Simulation summary

Na4CdH6 (Cc) was studied in DFT (r2SCAN), where its average Bader volume of Na equals 10.9 Å^3, its average Bader volume of Cd equals 25.8 Å^3 and its average Bader volume of H equals 18.1 Å^3.
Au1 Ru2 Sc8 (Imm2, orthorhombic) was studied in DFT (r2SCAN), where its average Bader volume of Sc equals 13.3 Å^3, its average Bader volume of Ru equals 40.1 Å^3 and its average Bader volume of Au equals 39.4 Å^3.
Within DFT (r2SCAN), N1 Re2 (P6_3/mmc, hexagonal) is found to have an average Bader volume of Re of 12.9 Å^3 and an average Bader volume of N of 8.5 Å^3.
Within DFT (r2SCAN), Nb8 Pt2 Ta3 (P-1, triclinic) is found to have an average Bader volume of Ta of 17.2 Å^3, an average Bader volume of Nb of 16.3 Å^3 and an average Bader volume of Pt of 22.4 Å^3.
Within DFT (r2SCAN), Bi1 Na1 O2 (P2/c, monoclinic) is found to have an average Bader volume of Na of 8.7 Å^3, an average Bader volume of Bi of 20.7 Å^3 and an average Bader volume of O of 16.5 Å^3.
Sn2 Sr3 (P4_32_12, tetragonal) was studied in DFT (r2SCAN), where its average Bader volume of Sr equals 23.4 Å^3 and its average Bader volume of Sn equals 53.2 Å^3.
CaFeSiO4·H2O (Cc, monoclinic) was studied in r2SCAN+U, where its average Bader volume of Ca equals 11.8 Å^3, its average Bader volume of Fe equals 12.5 Å^3, its average Bader volume of H equals 1.5 Å^3, its average Bader volume of Si equals 2.8 Å^3 and its average Bader volume of O equals 15.8 Å^3.
Mn1 O8 W2 Y1 (P1, triclinic) was studied in r2SCAN+U, where its average Bader volume of Y equals 12.2 Å^3, its average Bader volume of Mn equals 11.3 Å^3, its average Bader volume of W equals 9.5 Å^3 and its average Bader volume of O equals 13.5 Å^3.
Bi3 I3 O4 Sr1 (I4mm, tetragonal) was studied in r2SCAN+rVV10, where its average Bader volume of Sr equals 17.1 Å^3, its average Bader volume of Bi equals 20.5 Å^3, its average Bader volume of O equals 13.6 Å^3 and its average Bader volume of I equals 41.5 Å^3.
Within r2SCAN+rVV10, In2 Ir1 La1 Te1 (P4/mmm, tetragonal) is found to have an average Bader volume of La of 23.8 Å^3, an average Bader volume of Ir of 25.8 Å^3, an average Bader volume of In of 24.1 Å^3 and an average Bader volume of Te of 45.7 Å^3.
LiYbAlF6 (P-31c) was studied in DFT (r2SCAN), where its average Bader volume of Li equals 2.8 Å^3, its average Bader volume of Yb equals 15.6 Å^3, its average Bader volume of Al equals 3.0 Å^3 and its average Bader volume of F equals 14.3 Å^3.
C24H20O10S2 (P-1, triclinic) was studied in r2SCAN+rVV10, where its average Bader volume of C equals 10.2 Å^3, its average Bader volume of H equals 5.1 Å^3, its average Bader volume of O equals 16.8 Å^3 and its average Bader volume of S equals 5.0 Å^3.
Fe2RuBr8 (C2/m) was studied in r2SCAN+U+rVV10, where its average Bader volume of Fe equals 12.4 Å^3, its average Bader volume of Ru equals 15.2 Å^3 and its average Bader volume of Br equals 34.2 Å^3.
CaMgPd (P-62m) was studied in DFT (r2SCAN), where its average Bader volume of Ca equals 14.7 Å^3, its average Bader volume of Mg equals 9.6 Å^3 and its average Bader volume of Pd equals 42.6 Å^3.
Within DFT (r2SCAN), Ca4 Mg1 Sn3 (I4/mcm, tetragonal) is found to have an average Bader volume of Ca of 16.0 Å^3, an average Bader volume of Mg of 9.2 Å^3 and an average Bader volume of Sn of 51.7 Å^3.
Within r2SCAN+rVV10, F8 Ge1 Sn2 (C2/m, monoclinic) is found to have an average Bader volume of Sn of 22.4 Å^3, an average Bader volume of Ge of 5.5 Å^3 and an average Bader volume of F of 15.1 Å^3.
Within DFT (r2SCAN), Hf3 In1 P1 (Cmcm, orthorhombic) is found to have an average Bader volume of Hf of 17.6 Å^3, an average Bader volume of In of 28.6 Å^3 and an average Bader volume of P of 22.1 Å^3.
Within DFT (r2SCAN), Ac1 Nb2 O8 Rb3 (P-3m1, trigonal) is found to have an average Bader volume of Rb of 27.2 Å^3, an average Bader volume of Ac of 22.1 Å^3, an average Bader volume of Nb of 11.9 Å^3 and an average Bader volume of O of 20.1 Å^3.
Ir1 La1 Si1 (P2_13, cubic) was studied in DFT (r2SCAN), where its average Bader volume of La equals 22.2 Å^3, its average Bader volume of Ir equals 29.3 Å^3 and its average Bader volume of Si equals 14.4 Å^3.
Cu1 La2 Pd3 Sb4 (P-4m2, tetragonal) was studied in DFT (r2SCAN), where its average Bader volume of La equals 23.6 Å^3, its average Bader volume of Pd equals 21.3 Å^3, its average Bader volume of Cu equals 15.9 Å^3 and its average Bader volume of Sb equals 25.1 Å^3.
Within r2SCAN+U, Cr1 Li1 O7 V2 (C2, monoclinic) is found to have an average Bader volume of Li of 3.6 Å^3, an average Bader volume of Cr of 7.6 Å^3, an average Bader volume of V of 7.3 Å^3 and an average Bader volume of O of 14.8 Å^3.
Fe1 Te3 Ti1 (P2_1/m, monoclinic) was studied in r2SCAN+rVV10, where its average Bader volume of Fe equals 13.8 Å^3, its average Bader volume of Ti equals 11.2 Å^3 and its average Bader volume of Te equals 36.8 Å^3.
As1 Cu1 Pd2 (Fm-3m, cubic) was studied in DFT (r2SCAN), where its average Bader volume of Pd equals 15.5 Å^3, its average Bader volume of Cu equals 11.2 Å^3 and its average Bader volume of As equals 15.3 Å^3.
Within DFT (r2SCAN), TiTa2V2B6 (Cmmm) is found to have an average Bader volume of Ti of 8.2 Å^3, an average Bader volume of Ta of 12.6 Å^3, an average Bader volume of V of 9.4 Å^3 and an average Bader volume of B of 9.1 Å^3.
Mg1 Mn1 P1 (P4/nmm, tetragonal) was studied in DFT (r2SCAN), where its average Bader volume of Mg equals 6.0 Å^3, its average Bader volume of Mn equals 12.8 Å^3 and its average Bader volume of P equals 27.5 Å^3.
Within DFT (r2SCAN), Mg1 P4 Si2 Sr1 (I-4, tetragonal) is found to have an average Bader volume of Sr of 18.8 Å^3, an average Bader volume of Mg of 7.7 Å^3, an average Bader volume of Si of 8.8 Å^3 and an average Bader volume of P of 32.3 Å^3.
Be1 F4 Rb2 (Pnma, orthorhombic) was studied in DFT (r2SCAN), where its average Bader volume of Rb equals 24.4 Å^3, its average Bader volume of Be equals 1.3 Å^3 and its average Bader volume of F equals 16.0 Å^3.
Al4 Au2 Y3 (C2/m, monoclinic) was studied in DFT (r2SCAN), where its average Bader volume of Y equals 16.0 Å^3, its average Bader volume of Au equals 34.4 Å^3 and its average Bader volume of Al equals 18.6 Å^3.
Within DFT (r2SCAN), Al4 Ba1 O7 (C2/c, monoclinic) is found to have an average Bader volume of Ba of 25.2 Å^3, an average Bader volume of Al of 3.5 Å^3 and an average Bader volume of O of 18.1 Å^3.
Within DFT (r2SCAN), Al4 Ba3 Ga2 (P-6m2, hexagonal) is found to have an average Bader volume of Ba of 30.5 Å^3, an average Bader volume of Ga of 33.4 Å^3 and an average Bader volume of Al of 29.1 Å^3.
Within r2SCAN+U, F8 Fe1 Na2 Tc1 (Cmmm, orthorhombic) is found to have an average Bader volume of Na of 8.0 Å^3, an average Bader volume of Fe of 11.4 Å^3, an average Bader volume of Tc of 10.6 Å^3 and an average Bader volume of F of 15.7 Å^3.
Al5 Ru1 Y1 (P4/mmm, tetragonal) was studied in DFT (r2SCAN), where its average Bader volume of Y equals 15.4 Å^3, its average Bader volume of Ru equals 38.2 Å^3 and its average Bader volume of Al equals 14.6 Å^3.